When Na2VBiO6 in R3, rhombohedral is calculated with AM05, the volume per atom is 13 Å³/atom. We ran PBE on the (110) surface of niobium phosphide in I4_1md, tetragonal (3.5-Å-thick slab) and found that its workfunction is 4.4 eV. When the (100) surface of Cu2Sb-type manganese aluminum germanide (7.7-Å-thick slab) is calculated with PBE, the workfunction is 4.6 eV. We ran LDA on the (10-10) surface of wurtzite gallium phosphide in P6_3mc, hexagonal (10.1-Å-thick slab) and found that its IP is 5.4 eV. When GaP (F-43m) is measured, the ionisation energy is 5.86 eV.